Simulation summary

- Al substituting for Ni at the Σ7 (321)[-111] symmetric tilt grain boundary in CsCl-type NiAl, areal concentration: one antisite defect in every 0.92 nm²: PBEsol (remark: not checked against measurements) segregation energy from a substitutional site in bulk NiAl (negative if bound) (most stable site) -0.94 eV